Computed values

crystal	symmetry	system	theory	remark	result
ZnAl4Sb4S	R3m	+1.12% shear strain between [0001] and [1-100]	HISS	-	computed bandgap energy 1.37 eV
FePdPt2 intermetallic	P4/mmm	-	DFT (LDA)	doubtful	avg. Fermi velocity v_F 2.565 10⁵ m/s; spin polarization near E_F -47.80 %
strontium titanium ruthenium oxide (Sr2TiRuO6)	I4/m	external pressure of 20 GPa	DFT (LDA)	-	magnetic moment 0.05 μB/atom
CGeMoSn	P-4m2	-	hybrid DFT (HSE06)	-	volume 18.8 Å³ per atom